First-principles data

Formula & Space group & System & Functional & Result \\
\hline
HgZn$_{4}$Te$_{5}$ & R3m, no. 160 & uniaxial strain ∥ [1$\bar{1}$00]: -1.5% & PBEsol & strain energy 1.179 meV per atom; uniaxial tensile stress (negative in compression) -0.856 GPa \\
Sr2SiF8 & C2/m & +3% uniaxial strain along [001] & PBEsol & strain energy 4.036 meV per atom; uniaxial tensile stress (negative in compression) 2.975 GPa \\
L12 Pd$_{3}$Ag & - & -2.25% biaxial strain parallel to (001) & MACE-MPA-0 (machine-learned potential) & strain energy 6.657 meV per atom; ⟨σ$_{∥}$⟩ (tension positive) -3.191 GPa \\
chalcopyrite ZnSiN$_{2}$ & - & (110) biaxial strain, ε$_{∥}$ = +3%, ε$_{⊥}$ = 0 & PBEsol & strain energy 27.57 meV per atom; ⟨σ$_{∥}$⟩ (tension positive) 13.52 GPa \\
rhombohedral Bi & R$\bar{3}$m, no. 166 & uniaxial strain ∥ [1$\bar{1}$00]: -1.5% & PET-OMat-S (machine-learned potential) & strain energy 0.944 meV per atom; uniaxial tensile stress (negative in compression) -0.597 GPa \\
In$_{5}$GaAs$_{2}$Sb$_{4}$ & C2, no. 5 & +3% biaxial strain parallel to (001) & HISS & strain energy 18.72 meV per atom; ⟨σ$_{∥}$⟩ (tension positive) 2.969 GPa \\
akimotoite (MgSiO$_{3}$) & - & uniaxial strain ∥ [1$\bar{1}$00]: -0.75% & PBEsol & strain energy 0.568 meV per atom; uniaxial tensile stress (negative in compression) -2.750 GPa \\
CaPdAlSi$_{2}$ & I$\bar{4}$m2, no. 119 & +1.2% biaxial strain parallel to (100) & SevenNet-l3i5 (machine-learned potential) & strain energy 2.453 meV per atom; ⟨σ$_{∥}$⟩ (tension positive) 1.805 GPa \\
Li$_{2}$HgSiSe$_{2}$Te$_{2}$ & Fmm2, no. 42 & shear strain of +2.4% between the [010] and [100] directions & PET-MAD-S 1.6 (machine-learned potential) & strain energy 0.421 meV per atom; shear stress component 0.218 GPa \\
OsSi$_{4}$P$_{4}$ & P1, no. 1 & uniaxial strain ∥ [010]: +1.5% & PET-OMat-S+D3(BJ) (machine-learned potential) & strain energy 2.403 meV per atom; uniaxial tensile stress (negative in compression) 3.085 GPa \\
YSc$_{2}$InN$_{4}$ & I$\bar{4}$m2, no. 119 & -1.6% biaxial strain parallel to (001) & r2SCAN & strain energy 8.223 meV per atom; ⟨σ$_{∥}$⟩ (tension positive) -6.491 GPa \\
YTlSSe & P$\bar{6}$m2, no. 187 & -3.6% strain along the [0001] axis, no transverse cell relaxation & r2SCAN & strain energy 9.653 meV per atom; uniaxial tensile stress (negative in compression) -3.191 GPa \\
β-PbO$_{2}$ & - & +0.5% biaxial strain parallel to (110) & PBEsol & strain energy 0.789 meV per atom; ⟨σ$_{∥}$⟩ (tension positive) 1.760 GPa \\
BaCaAg$_{2}$Sn$_{2}$ & Imm2, no. 44 & (100) biaxial strain, ε$_{∥}$ = -2.25%, ε$_{⊥}$ = 0 & MACE-MPA-0 (machine-learned potential) & strain energy 7.056 meV per atom; ⟨σ$_{∥}$⟩ (tension positive) -1.834 GPa \\
InAl2N3 & I-4m2 & +1% biaxial strain in the (001) plane & r2SCAN & strain energy 1.553 meV per atom; ⟨σ$_{∥}$⟩ (tension positive) 2.200 GPa \\
Sc$_{2}$YAl$_{2}$N$_{5}$ & R3m, no. 160 & +1.5% biaxial strain parallel to (0001) & PET-OMat-S+D3(BJ) (machine-learned potential) & strain energy 7.168 meV per atom; ⟨σ$_{∥}$⟩ (tension positive) 6.979 GPa \\